Calculated properties

At the r2SCAN level, the point defect C_O in c-In2O3 (in the q = +4 charge state) (remark: such values missed their lab check, which had only other elements; metastable, as the same atoms form a lower defect) shows an initial-state In 3d binding-energy shift from the perfect crystal (one atom 2.0 Å from the defect's centre) of 1.90 eV, an initial-state In 3d binding-energy shift from the perfect crystal (one atom 2.4 Å from the defect's centre) of 1.89 eV, an initial-state In 3d binding-energy shift from the perfect crystal (one atom 2.5 Å from the defect's centre) of 1.67 eV, an initial-state In 3d binding-energy shift from the perfect crystal (one atom 3.5 Å from the defect's centre) of 1.48 eV, an initial-state In 3d binding-energy shift from the perfect crystal (one atom 3.6 Å from the defect's centre, the 3rd highest in value of 3 sorts there) of 1.45 eV and an initial-state In 3d binding-energy shift from the perfect crystal (one atom 3.6 Å from the defect's centre, the 2nd highest in value of 3 sorts there) of 1.71 eV.
According to r2SCAN, the point defect P_In in zinc-blende InP (F-43m, no. 216) (in the q = 0 charge state) (remark: such values missed their lab check, which had only other elements; one k-point can split like atoms by about 0.3 eV) has an initial-state In 3d binding-energy shift from the perfect crystal (mean over 3 atoms 4.7 Å from the defect's centre) of -0.25 eV.